r²SCAN run on film of largely disordered HfPt on a-Al2O3, interfacial oxygen 7 nm⁻² (remark: a learned potential made the glass; this method failed its lab check) finished: effective work function = 4.106 eV